Computed values

- AlPt4Sc2Ge (space group Amm2), neutral vacant Pt site (Va_Pt) (next to 1 Al, 2 Ge, 4 Pt and 4 Sc), 24 atoms/cell: TM density of states within about 0.4 eV of the Fermi energy 0.356 states/eV per atom
- pyrite-type SiN2, Ru substituting for Si (Ru_Si), Ru doping level: 12.5%: AM05 (remark: doubtful: the moment doesn't fit the electron count, so bands are partly filled on this k-mesh) total spin moment per cell 1.553 μ_B, maximum spin magnetic moment on a single atom 1.076 μ_B
- SrPtZn (space group Pnma): BEEF-vdW density of states within about 0.4 eV of the Fermi energy 0.329 states/eV per atom
- PdHf2Si2 (space group C2/m): HSE06 (remark: doubtful: it includes the strain energy of another functional's geometry) ΔHf -1.0 eV per atom
- (110)-oriented PdLa3 surface (space group Cmcm), 11.0 Å thick: r2SCAN mean nearest-neighbour distance 2.949 angstrom, height difference between the highest and lowest nuclei in the film 9.892 angstrom, shortest interatomic distance 2.853 angstrom
- NiLaN (space group P42/mmc): PBEsol ΔHf -0.9 eV per atom
- NbTaCd2O7 (space group Cm): HSE06 median of the optical transition energies 9.372 eV
- Sn3In4Au4Sb (space group P1), neutral vacant In site (Va_In) (next to 4 Au, 3 In and 3 Sn), supercell size: 36 atoms, reference: pure elements: HSE06 (remark: doubtful: it includes the strain energy of another functional's geometry) ΔEf 0.6 eV
- Zn2Cd5S4Se3 (space group R3m), neutral vacant Se site (Va_Se) (site 2 of 3), 42 atoms/cell: r2SCAN calculated largest gap near EF 0.977 eV, calculated energy gap between occupied and unoccupied states 0.977 eV
- scotlandite (PbSO3), (010) facet, 10.6 Å thick: revTPSS (remark: doubtful: it includes the strain energy of another functional's geometry) surface energy per unit area 0.3 J/m^2
- RbVCl6 (space group C2/m), (010) surface, 10.3 Å film: r2SCAN mean nearest-neighbour distance 2.403 angstrom, height difference between the highest and lowest nuclei in the film 10.34 angstrom, shortest interatomic distance 2.227 angstrom
- (10-10)-oriented GaCu2PdSc4 surface (space group R-3m), 6.6 Å thick: r2SCAN surface energy per unit area 1.5 J/m^2
- Bi3Ca5O12 (space group P-62m), neutral vacant Ca site (Va_Ca) (9-fold site), supercell size: 40 atoms, reference: pure elements: WC (remark: doubtful: it includes the strain energy of another functional's geometry) ΔEf 7.3 eV
- 4H(a)-TaSe2, S substituting for Se (S_Se) (site 1 of 4), 1 of 24 replaced: SG4 density of states within about 0.4 eV of the Fermi energy 0.663 states/eV per atom
- HfLaP2 (space group R-3m), neutral vacant P site (Va_P), supercell size: 28 atoms, reference: pure elements: r2SCAN ΔEf 3.7 eV
- ZnBF5 (space group C2/c), Au substituting for Zn (Au_Zn), 1 of 4 replaced: PBEsol total spin moment per cell 1 μ_B, maximum spin magnetic moment on a single atom 0.535 μ_B
- cubic SrTiO3 (space group Pm-3m), Y substituting for Ti, 1 in 8: PBEsol (remark: doubtful) total spin moment per cell 0.315 μ_B, maximum spin magnetic moment on a single atom 0.026 μ_B
- Pt3La3P2, (001)-oriented film, film thickness ~8 Å, plane indexed on the ordered lattice, Pd replacing the outermost Pt atoms: r2SCAN density of states within about 0.2 eV of the Fermi energy 0.416 states/eV per atom
- CaPtH4, (001) film, about 10 Å thick (on the ordered crystal's own axes), with F for the outermost H: PBEsol calculated minimum direct band gap 1.673 eV
- (110)-oriented NiRuY2 surface (space group Fm-3m), 9.5 Å thick: HSE06 calculated bandgap energy 0.0 eV
- β-Sr2SiO4, Mg substituting for Sr (Mg_Sr) (17-fold site), 1 of 16 replaced: r2SCAN (remark: doubtful: the cell isn't fully relaxed) calculated largest gap near EF 5.115 eV, calculated energy gap between occupied and unoccupied states 5.115 eV
- Sr6Rh2Ag (space group P-31m): SevenNet-0 (machine-learned potential) (remark: without LO-TO splitting) highest Γ-point phonon frequency 141 cm-1
- NiCuZr4 (space group I422): EAM (force field) volume per atom 18 A^3/atom
- CsTl2NbTe3Se (space group Cm): SOGGA11-X (remark: doubtful: it includes the strain energy of another functional's geometry) mixing energy relative to CsTl2NbTe4 and CsTl2NbSe4 in the I-42m structure -0.501 meV/atom